Computed values

Crystal  Symmetry  Functional  E_f [eV/atom]
SrPbAlNbO6  F-43m  OFR2  -2.70